Computed values

At the HSE12s level, ordered K0.5Li0.5CuBr2(001) surface [I222, No. 23] (12.5-Å-thick slab) shows a VBM depth below vacuum of 6.61 eV.

According to PET-OMat-S (machine-learned potential), LaNi4In6 [I-42m, No. 121] has a G_VRH of 43.96 GPa, a VRH-averaged elastic modulus E of 112.7 GPa, a C11 of 158.5 GPa, a C12 of 40.33 GPa, a C13 of 57.29 GPa and a C33 of 149.3 GPa.